Computed values

* amorphous InGaZnO4 quenched at 270 K/ps, O atom (bonded to 1 Ga and 2 Zn; 2.83 Å from the defect) at interstitial H (charge -1; as H on metal; nearest metals In at 1.7 Å, Zn at 3.0 Å, Ga at 3.2 Å, Zn at 3.4 Å and Zn at 3.5 Å): DFT-r2SCAN (remark: not checked against measurements; a learned potential made the glass; usually not the lowest form at this charge; without the cell's charged background, about 0.2 eV higher per unit of positive charge; with the core hole its sign may differ) initial-state O 1s binding-energy shift (relative to its element's mean in the defect-free film) 0.12 eV, initial-state O 1s binding-energy shift (relative to the same atom without the defect) -0.17 eV